DFT-r2SCAN gives the Ta_Cu–S_Cu defect pair in Cu (space group Fm-3m) (2.46 Å pair in a 108-site cell, parent sites 2.53 Å apart, 4 host atoms common to both first shells) a V_rel(pair) − ΣV_rel(isolated defects) of -0.2 Å3, a maximum displacement d_max of the host atoms of 0.18 Å, a net Bader charge of tantalum of 1.23 e, a minimum Ta-Cu distance of 2.59 Å, a displacement of Ta from the ideal lattice site of 0.15 Å and a net Bader charge of sulfur of -0.83 e.